Computed values

Compound & Symmetry & Case & Functional & Result \\
\hline
cobalt metal & Fm$\bar{3}$m & interstitial O paired with Mn substituting for Co, 108-site supercell, 3.98 Å apart, sharing 1 host neighbour, O beside 6 Co, parallel moments & r²SCAN & relaxation volume difference ΔΩ$_{rel}$ (pair minus sum of isolated defects) 0.1 Å^3; greatest distance moved by a host atom 0.17 Å; net Bader charge of manganese 0.49 e; shortest Mn-Co interatomic distance 2.43 Å; offset Δr(Mn) from the lattice site 0.05 Å; net Bader charge of oxygen -1.16 e \\
ruthenium metal & P6$_3$/mmc & interstitial C paired with Cu substituting for Ru, 96-site supercell, 3.31 Å apart, sharing 3 host neighbours, C beside 6 Ru & r²SCAN & relaxation volume difference ΔΩ$_{rel}$ (pair minus sum of isolated defects) -0.1 Å^3; greatest distance moved by a host atom 0.12 Å; net Bader charge of copper 0.07 e; shortest Cu-Ru interatomic distance 2.63 Å; offset Δr(Cu) from the lattice site 0.03 Å; net Bader charge of carbon -0.84 e \\